Relaxed structures from a DFT study of O3 adsorbed on bare RuO2(110)

They can include metastable forms and reference structures, such as a clean host or a free molecule. Learned potentials proposed many of the starting structures, and made any amorphous part.

A slab (O75Ru36, net moment 8.7 μB), relaxed in r2SCAN+rVV10 with the first 36 atoms held:
111
Lattice="11.253 0 0 -4.1649 10.4539 0 0 0 26" pbc="T T F"
O 0 0 5
O 8.683 1.742 5
O 6.114 3.484 5
O 3.544 5.227 5
O 0.975 6.969 5
O -1.594 8.711 5
O 2.367 0.725 6.229
Ru 4.341 0.871 6.229
Ru 9.967 0.871 6.229
O 6.316 1.017 6.229
O -0.202 2.467 6.229
Ru 1.772 2.613 6.229
Ru 7.398 2.613 6.229
O 3.747 2.759 6.229
O 8.481 4.21 6.229
Ru -0.797 4.356 6.229
Ru 4.829 4.356 6.229
O 1.177 4.501 6.229
O 5.911 5.952 6.229
Ru 2.26 6.098 6.229
Ru 7.886 6.098 6.229
O -1.392 6.244 6.229
O 3.342 7.694 6.229
Ru -0.31 7.84 6.229
Ru 5.316 7.84 6.229
O 7.29 7.986 6.229
O 0.773 9.436 6.229
Ru -2.879 9.582 6.229
Ru 2.747 9.582 6.229
O 4.721 9.728 6.229
O 0 0 7.457
O 8.683 1.742 7.457
O 6.114 3.484 7.457
O 3.544 5.227 7.457
O 0.975 6.969 7.457
O -1.594 8.711 7.457
O 4.342 0.87 8.098
O 1.766 2.617 8.102
O -0.8 4.356 8.112
O 7.892 6.093 8.108
O 5.317 7.838 8.102
O 2.746 9.582 8.1
Ru 5.625 0 9.328
Ru 3.055 1.743 9.314
Ru 0.461 3.502 9.349
Ru 6.612 6.961 9.328
Ru 4.032 8.711 9.322
Ru -0.001 0 9.412
O 1.975 0.146 9.373
O 6.706 1.594 9.376
Ru 8.682 1.739 9.413
O -0.599 1.891 9.383
O 4.138 3.337 9.372
Ru 6.114 3.483 9.414
O 8.092 3.628 9.386
O 1.565 5.083 9.381
Ru -2.066 5.215 9.36
Ru 3.543 5.226 9.412
O 5.519 5.372 9.376
O -0.997 6.819 9.385
Ru 0.976 6.971 9.413
O 2.951 7.115 9.374
O 7.684 8.564 9.374
Ru -1.595 8.71 9.414
O 0.379 8.859 9.378
O 5.114 10.305 9.373
O 1.769 2.615 10.546
O 4.34 0.872 10.569
O -0.791 4.352 10.638
O 7.887 6.099 10.577
O 5.318 7.84 10.559
O 2.746 9.583 10.568
O 8.673 1.719 11.33
O 6.106 3.479 11.332
O 3.543 5.227 11.332
O 0.988 6.983 11.33
O -1.597 8.717 11.332
O 7.085 10.449 11.333
Ru 4.334 0.874 12.423
Ru 1.766 2.615 12.384
Ru 5.309 7.842 12.411
Ru 2.741 9.585 12.42
O 8.483 4.214 12.539
Ru 7.89 6.093 12.457
O 2.368 0.749 12.612
Ru 9.967 0.868 12.646
O 6.294 0.998 12.624
O -0.175 2.461 12.572
Ru 7.4 2.613 12.637
O 3.723 2.746 12.616
O 1.189 4.476 12.57
O 5.912 5.979 12.575
Ru 2.26 6.096 12.646
O -1.403 6.241 12.553
O 3.353 7.715 12.62
Ru -0.312 7.837 12.635
O 7.265 7.97 12.587
O 0.781 9.46 12.619
O 4.704 9.708 12.621
Ru -0.801 4.354 12.715
Ru 4.829 4.363 12.662
Ru -2.89 9.577 12.662
O 8.686 1.745 13.749
O 0.972 6.963 13.747
O 6.111 3.496 13.76
O 3.556 5.232 13.77
O -1.602 8.72 13.757
O 7.085 10.439 13.77
O -0.796 4.354 14.411
O 7.865 6.002 14.611
O 8.454 6.847 15.28

A slab (O75Ru36, net moment 10.9 μB), relaxed in r2SCAN+rVV10 with the first 36 atoms held:
111
Lattice="11.253 0 0 -4.1649 10.4539 0 0 0 26" pbc="T T F"
O 0 0 5
O 8.683 1.742 5
O 6.114 3.484 5
O 3.544 5.227 5
O 0.975 6.969 5
O -1.594 8.711 5
O 2.367 0.725 6.229
Ru 4.341 0.871 6.229
Ru 9.967 0.871 6.229
O 6.316 1.017 6.229
O -0.202 2.467 6.229
Ru 1.772 2.613 6.229
Ru 7.398 2.613 6.229
O 3.747 2.759 6.229
O 8.481 4.21 6.229
Ru -0.797 4.356 6.229
Ru 4.829 4.356 6.229
O 1.177 4.501 6.229
O 5.911 5.952 6.229
Ru 2.26 6.098 6.229
Ru 7.886 6.098 6.229
O -1.392 6.244 6.229
O 3.342 7.694 6.229
Ru -0.31 7.84 6.229
Ru 5.316 7.84 6.229
O 7.29 7.986 6.229
O 0.773 9.436 6.229
Ru -2.879 9.582 6.229
Ru 2.747 9.582 6.229
O 4.721 9.728 6.229
O 0 0 7.457
O 8.683 1.742 7.457
O 6.114 3.484 7.457
O 3.544 5.227 7.457
O 0.975 6.969 7.457
O -1.594 8.711 7.457
O 4.341 0.87 8.101
O 1.774 2.611 8.101
O -0.8 4.358 8.109
O 7.889 6.096 8.109
O 5.314 7.841 8.101
O 2.746 9.581 8.101
Ru 3.055 1.742 9.324
Ru 0.477 3.491 9.332
Ru 6.611 6.961 9.332
Ru 4.032 8.709 9.324
Ru 1.461 10.453 9.329
O 1.973 0.147 9.374
O 6.707 1.593 9.378
Ru 8.683 1.739 9.414
O -0.596 1.887 9.378
O 4.136 3.337 9.372
Ru 6.112 3.482 9.414
O 8.089 3.631 9.389
O 1.569 5.079 9.375
Ru -2.08 5.23 9.353
Ru 3.544 5.225 9.415
O 5.519 5.371 9.378
O -0.999 6.824 9.382
Ru 0.977 6.969 9.414
O 2.952 7.114 9.374
O 7.683 8.564 9.374
Ru -1.596 8.713 9.414
O 0.38 8.858 9.38
O 5.114 10.304 9.372
Ru 7.087 10.452 9.415
O 4.339 0.869 10.571
O 1.763 2.613 10.565
O -0.776 4.339 10.591
O 7.863 6.111 10.591
O 5.32 7.832 10.565
O 2.746 9.579 10.571
O 8.678 1.706 11.33
O 6.083 3.465 11.33
O 3.54 5.221 11.339
O 0.998 6.978 11.33
O -1.595 8.736 11.33
O 7.085 10.447 11.339
Ru 4.33 0.869 12.423
Ru 1.749 2.615 12.417
O 8.466 4.186 12.433
O -1.389 6.248 12.435
Ru 5.327 7.819 12.417
Ru 2.749 9.57 12.423
Ru -0.839 4.368 12.52
Ru 7.914 6.064 12.52
O 2.365 0.747 12.627
O 6.295 0.985 12.626
O -0.202 2.479 12.624
Ru 7.389 2.599 12.626
O 3.717 2.737 12.62
O 1.15 4.481 12.618
O 5.923 5.957 12.624
O 3.364 7.7 12.627
Ru -0.31 7.841 12.627
O 7.282 7.954 12.618
O 0.784 9.454 12.625
O 4.712 9.693 12.619
Ru 9.969 0.864 12.663
Ru 4.823 4.353 12.664
Ru 2.254 6.083 12.663
Ru -2.891 9.571 12.663
O 8.675 1.735 13.751
O 6.111 3.473 13.751
O 3.536 5.216 13.78
O 0.966 6.966 13.751
O -1.594 8.701 13.751
O 7.082 10.441 13.78
O -1.044 4.598 14.438
O 8.202 5.959 14.438
O -1.795 5.648 14.966

A slab (O75Ru36, net moment 5.5 μB), relaxed in rev-vdW-DF2 with the first 36 atoms held:
111
Lattice="11.316 0 0 -4.1882 10.5124 0 0 0 26.1456" pbc="T T F"
O 0 0 5.028
O 8.732 1.752 5.028
O 6.148 3.503 5.028
O 3.564 5.256 5.028
O 0.981 7.008 5.028
O -1.603 8.76 5.028
O 2.38 0.729 6.264
Ru 4.365 0.876 6.264
Ru 10.023 0.876 6.264
O 6.351 1.023 6.264
O -0.203 2.481 6.264
Ru 1.782 2.628 6.264
Ru 7.439 2.628 6.264
O 3.768 2.775 6.264
O 8.528 4.234 6.264
Ru -0.802 4.38 6.264
Ru 4.856 4.38 6.264
O 1.184 4.526 6.264
O 5.944 5.985 6.264
Ru 2.273 6.132 6.264
Ru 7.93 6.132 6.264
O -1.4 6.279 6.264
O 3.361 7.737 6.264
Ru -0.312 7.884 6.264
Ru 5.346 7.884 6.264
O 7.331 8.031 6.264
O 0.777 9.489 6.264
Ru -2.895 9.636 6.264
Ru 2.762 9.636 6.264
O 4.747 9.783 6.264
O 0 0 7.499
O 8.732 1.752 7.499
O 6.148 3.503 7.499
O 3.564 5.256 7.499
O 0.981 7.008 7.499
O -1.603 8.76 7.499
O 4.367 0.877 8.157
O 1.787 2.626 8.156
O -0.802 4.383 8.165
O 7.933 6.133 8.165
O 5.343 7.888 8.157
O 2.763 9.638 8.157
Ru 5.66 0.002 9.375
O 1.98 0.143 9.422
O 6.753 1.615 9.432
Ru 3.075 1.754 9.369
O -0.602 1.893 9.426
O 4.167 3.367 9.424
Ru 0.483 3.511 9.376
O 8.131 3.647 9.436
O 1.585 5.118 9.428
Ru -2.091 5.26 9.391
O 5.546 5.397 9.426
O -0.999 6.871 9.437
Ru 6.648 7.005 9.376
O 2.965 7.148 9.423
O 7.733 8.622 9.428
Ru 4.056 8.762 9.369
O 0.378 8.901 9.43
O 5.15 10.373 9.424
Ru 0.001 0.002 9.457
Ru 8.734 1.752 9.454
Ru 6.147 3.506 9.454
Ru 3.566 5.258 9.458
Ru 0.984 7.01 9.454
Ru -1.603 8.765 9.454
O 4.366 0.878 10.601
O 1.774 2.635 10.597
O -0.781 4.364 10.625
O 7.908 6.146 10.625
O 5.355 7.88 10.597
O 2.765 9.637 10.601
O 0.002 0.003 11.391
O 8.738 1.726 11.382
O 6.122 3.499 11.382
O 3.566 5.258 11.392
O 1.011 7.019 11.381
O -1.605 8.793 11.381
Ru 4.359 0.884 12.475
Ru 1.767 2.641 12.475
O 8.514 4.212 12.469
O -1.383 6.303 12.458
Ru 5.364 7.875 12.475
Ru 2.772 9.633 12.475
O 2.385 0.766 12.634
O 6.335 0.998 12.614
O -0.188 2.514 12.647
O 3.737 2.76 12.632
Ru -0.842 4.411 12.565
O 1.159 4.505 12.636
O 5.969 6.012 12.647
Ru 7.974 6.106 12.566
O 3.394 7.756 12.634
O 7.32 8 12.636
O 0.796 9.518 12.616
O 4.746 9.749 12.632
Ru 10.029 0.887 12.707
Ru 7.434 2.619 12.668
Ru 4.865 4.388 12.707
Ru 2.266 6.128 12.705
Ru -0.302 7.898 12.668
Ru -2.897 9.629 12.705
O 0.001 -0.001 13.79
O 8.719 1.75 13.778
O 6.151 3.491 13.778
O 3.564 5.256 13.79
O 0.978 7.023 13.776
O -1.589 8.763 13.776
O -1.024 4.593 14.484
O 8.21 6.005 14.484
O -1.955 5.459 15.12

A slab (O75Ru36, net moment 9.1 μB), relaxed in vdW-DF2 with the first 36 atoms held:
111
Lattice="11.6063 0 0 -4.2956 10.7821 0 0 0 26.8164" pbc="T T F"
O 0 0 5.157
O 8.956 1.797 5.157
O 6.306 3.593 5.157
O 3.655 5.391 5.157
O 1.006 7.188 5.157
O -1.644 8.985 5.157
O 2.441 0.748 6.425
Ru 4.477 0.898 6.425
Ru 10.28 0.898 6.425
O 6.514 1.049 6.425
O -0.208 2.545 6.425
Ru 1.828 2.695 6.425
Ru 7.63 2.695 6.425
O 3.865 2.846 6.425
O 8.747 4.342 6.425
Ru -0.822 4.493 6.425
Ru 4.981 4.493 6.425
O 1.214 4.642 6.425
O 6.097 6.139 6.425
Ru 2.331 6.29 6.425
Ru 8.134 6.29 6.425
O -1.436 6.44 6.425
O 3.447 7.936 6.425
Ru -0.32 8.086 6.425
Ru 5.483 8.086 6.425
O 7.519 8.237 6.425
O 0.797 9.732 6.425
Ru -2.969 9.883 6.425
Ru 2.833 9.883 6.425
O 4.869 10.034 6.425
O 0 0 7.691
O 8.956 1.797 7.691
O 6.306 3.593 7.691
O 3.655 5.391 7.691
O 1.006 7.188 7.691
O -1.644 8.985 7.691
O 4.48 0.897 8.366
O 1.827 2.696 8.366
O -0.827 4.496 8.377
O 8.136 6.288 8.382
O 5.487 8.084 8.368
O 2.831 9.885 8.364
Ru 5.805 -0.001 9.618
Ru 3.153 1.797 9.61
Ru 0.488 3.604 9.624
Ru 6.834 7.171 9.641
Ru 4.16 8.984 9.605
Ru 0.001 -0.001 9.695
O 2.033 0.148 9.665
O 6.925 1.651 9.671
Ru 8.957 1.798 9.698
O -0.619 1.946 9.667
O 4.271 3.448 9.665
Ru 6.306 3.593 9.697
O 8.339 3.745 9.676
O 1.619 5.246 9.668
Ru 3.656 5.391 9.695
Ru 9.447 5.399 9.653
O 5.695 5.535 9.673
O -1.033 7.04 9.677
Ru 1.005 7.187 9.698
O 3.04 7.333 9.665
O 7.932 8.834 9.673
Ru -1.644 8.986 9.697
O 0.39 9.129 9.671
O 5.279 10.635 9.665
O 4.48 0.897 10.882
O 1.826 2.697 10.871
O -0.82 4.491 10.907
O 5.484 8.086 10.863
O 2.836 9.882 10.882
O 8.127 6.294 10.963
O 0.003 0 11.67
O 8.959 1.797 11.671
O 6.298 3.585 11.669
O 3.657 5.389 11.67
O 1.008 7.186 11.671
O -1.639 8.997 11.669
Ru 4.483 0.896 12.801
Ru 1.835 2.692 12.784
Ru 5.484 8.087 12.765
Ru 2.837 9.882 12.803
O -0.169 2.549 12.942
O 8.76 4.352 12.92
Ru -0.82 4.492 12.896
O 1.225 4.606 12.944
O 6.082 6.17 12.929
O -1.439 6.426 12.918
O 7.485 8.242 12.928
O 2.459 0.775 12.965
Ru 10.295 0.901 13.039
O 6.506 1.022 12.959
Ru 7.632 2.698 13.006
O 3.846 2.821 12.965
Ru 4.977 4.493 13.024
Ru 2.334 6.278 13.04
O 3.472 7.959 12.963
Ru -0.321 8.086 13.005
O 0.819 9.752 12.959
Ru -2.971 9.887 13.024
O 4.858 10.004 12.963
Ru 8.132 6.291 13.089
O 8.965 1.789 14.129
O 6.296 3.591 14.117
O 1.017 7.184 14.13
O -1.645 8.997 14.116
O 0.004 0.004 14.162
O 3.654 5.387 14.162
O 8.118 6.305 14.818
O -0.719 4.421 14.95
O -1.585 4.984 15.72

A slab (O75Ru36, net moment 5.2 μB), relaxed in rev-vdW-DF2 with the first 36 atoms held:
111
Lattice="11.316 0 0 -4.1882 10.5124 0 0 0 26.1456" pbc="T T F"
O 0 0 5.028
O 8.732 1.752 5.028
O 6.148 3.503 5.028
O 3.564 5.256 5.028
O 0.981 7.008 5.028
O -1.603 8.76 5.028
O 2.38 0.729 6.264
Ru 4.365 0.876 6.264
Ru 10.023 0.876 6.264
O 6.351 1.023 6.264
O -0.203 2.481 6.264
Ru 1.782 2.628 6.264
Ru 7.439 2.628 6.264
O 3.768 2.775 6.264
O 8.528 4.234 6.264
Ru -0.802 4.38 6.264
Ru 4.856 4.38 6.264
O 1.184 4.526 6.264
O 5.944 5.985 6.264
Ru 2.273 6.132 6.264
Ru 7.93 6.132 6.264
O -1.4 6.279 6.264
O 3.361 7.737 6.264
Ru -0.312 7.884 6.264
Ru 5.346 7.884 6.264
O 7.331 8.031 6.264
O 0.777 9.489 6.264
Ru -2.895 9.636 6.264
Ru 2.762 9.636 6.264
O 4.747 9.783 6.264
O 0 0 7.499
O 8.732 1.752 7.499
O 6.148 3.503 7.499
O 3.564 5.256 7.499
O 0.981 7.008 7.499
O -1.603 8.76 7.499
O 4.369 0.874 8.164
O 1.786 2.625 8.171
O -0.799 4.379 8.163
O 7.924 6.137 8.158
O 5.348 7.882 8.158
O 2.755 9.64 8.164
Ru 5.632 0.017 9.401
O 1.986 0.139 9.431
O 6.742 1.616 9.427
Ru 3.095 1.737 9.405
Ru 8.726 1.75 9.445
O -0.604 1.889 9.425
O 4.17 3.36 9.431
Ru 0.492 3.502 9.381
O 8.131 3.643 9.423
O 1.584 5.117 9.425
Ru -2.091 5.254 9.377
Ru 3.569 5.255 9.445
O 5.547 5.395 9.42
O -1 6.866 9.423
Ru 0.979 7.013 9.445
Ru 6.638 7.008 9.376
O 2.96 7.146 9.424
O 7.733 8.617 9.419
Ru 4.052 8.761 9.37
O 0.37 8.906 9.427
O 5.148 10.373 9.423
Ru -4.185 10.508 9.445
Ru 6.149 3.505 9.453
Ru -1.605 8.758 9.453
O 1.811 2.608 10.611
O -0.836 4.403 10.619
O 7.942 6.124 10.61
O 5.345 7.885 10.607
O 2.757 9.639 10.588
O 4.362 0.878 10.702
O 8.69 1.736 11.367
O 6.158 3.516 11.383
O 3.61 5.267 11.369
O 0.978 7.052 11.367
O -1.612 8.746 11.383
O 7.134 10.465 11.369
O -0.227 2.437 12.356
O 1.215 4.564 12.356
Ru 1.724 2.667 12.543
Ru 7.961 6.11 12.495
Ru 5.358 7.875 12.486
Ru 2.747 9.646 12.451
Ru 10.014 0.857 12.646
O 6.337 1.005 12.604
Ru -0.729 4.33 12.565
O 5.985 5.999 12.641
Ru 2.285 6.148 12.646
O 3.379 7.774 12.617
O 7.332 7.987 12.642
O 0.786 9.509 12.604
O 4.72 9.75 12.617
O 2.349 0.782 12.656
Ru 7.451 2.631 12.688
O 3.706 2.784 12.656
O 8.592 4.243 12.679
Ru 4.855 4.38 12.691
O -1.387 6.216 12.68
Ru -0.312 7.871 12.688
Ru -2.897 9.636 12.691
Ru 4.338 0.894 12.794
O 8.754 1.748 13.758
O 6.153 3.507 13.764
O 3.563 5.285 13.761
O 0.99 6.989 13.758
O -1.605 8.754 13.764
O 7.101 10.501 13.761
O 1.051 3.122 14.404
O -0.069 3.882 14.41
O 4.38 0.866 14.496

A slab (O75Ru36, net moment 6.6 μB), relaxed in vdW-DF2 with the first 36 atoms held:
111
Lattice="11.6063 0 0 -4.2956 10.7821 0 0 0 26.8164" pbc="T T F"
O 0 0 5.157
O 8.956 1.797 5.157
O 6.306 3.593 5.157
O 3.655 5.391 5.157
O 1.006 7.188 5.157
O -1.644 8.985 5.157
O 2.441 0.748 6.425
Ru 4.477 0.898 6.425
Ru 10.28 0.898 6.425
O 6.514 1.049 6.425
O -0.208 2.545 6.425
Ru 1.828 2.695 6.425
Ru 7.63 2.695 6.425
O 3.865 2.846 6.425
O 8.747 4.342 6.425
Ru -0.822 4.493 6.425
Ru 4.981 4.493 6.425
O 1.214 4.642 6.425
O 6.097 6.139 6.425
Ru 2.331 6.29 6.425
Ru 8.134 6.29 6.425
O -1.436 6.44 6.425
O 3.447 7.936 6.425
Ru -0.32 8.086 6.425
Ru 5.483 8.086 6.425
O 7.519 8.237 6.425
O 0.797 9.732 6.425
Ru -2.969 9.883 6.425
Ru 2.833 9.883 6.425
O 4.869 10.034 6.425
O 0 0 7.691
O 8.956 1.797 7.691
O 6.306 3.593 7.691
O 3.655 5.391 7.691
O 1.006 7.188 7.691
O -1.644 8.985 7.691
O 4.479 0.898 8.38
O 1.83 2.694 8.381
O -0.819 4.49 8.374
O 8.129 6.293 8.369
O 5.485 8.085 8.368
O 2.828 9.886 8.373
Ru 0.504 3.592 9.627
Ru -2.142 5.386 9.627
Ru 6.809 7.187 9.622
Ru 4.156 8.986 9.615
Ru 5.776 0.018 9.65
O 2.04 0.145 9.673
O 6.912 1.654 9.669
Ru 3.172 1.783 9.655
Ru 8.951 1.795 9.688
O -0.617 1.941 9.668
O 4.275 3.442 9.673
Ru 6.307 3.595 9.694
O 8.343 3.74 9.665
O 1.623 5.245 9.668
Ru 3.66 5.39 9.688
O 5.692 5.537 9.662
O -1.027 7.039 9.665
Ru 1.004 7.193 9.688
O 3.038 7.334 9.665
O 7.929 8.835 9.661
Ru -1.646 8.983 9.694
O 0.382 9.139 9.669
O 5.277 10.635 9.664
Ru -4.293 10.778 9.688
O 1.856 2.675 10.893
O -0.855 4.514 10.902
O 8.147 6.281 10.896
O 5.483 8.087 10.893
O 2.828 9.886 10.875
O 4.472 0.902 10.977
O 8.92 1.782 11.654
O 6.315 3.603 11.671
O 3.695 5.404 11.656
O 1.005 7.226 11.654
O -1.651 8.972 11.671
O 7.312 10.739 11.656
O -0.225 2.508 12.702
O 1.241 4.671 12.702
Ru 8.162 6.269 12.819
Ru 5.492 8.079 12.815
Ru 2.819 9.892 12.778
Ru 1.778 2.728 12.871
Ru -0.757 4.447 12.898
O 2.41 0.796 13
Ru 10.274 0.883 12.977
O 6.506 1.027 12.952
Ru 7.637 2.701 13.019
O 3.807 2.857 13
O 8.802 4.353 13.015
Ru 4.984 4.492 13.026
O 6.135 6.157 12.98
Ru 2.341 6.301 12.977
O -1.428 6.385 13.016
O 3.464 7.972 12.961
Ru -0.324 8.077 13.019
O 7.516 8.194 12.981
O 0.812 9.748 12.952
Ru -2.969 9.879 13.026
O 4.843 10.003 12.961
Ru 4.454 0.913 13.144
O 8.978 1.796 14.105
O 6.307 3.596 14.135
O 3.654 5.414 14.115
O 1.013 7.168 14.105
O -1.648 8.982 14.135
O 7.289 10.774 14.115
O 1.054 3.219 14.811
O -0.084 3.991 14.801
O 4.491 0.889 14.872
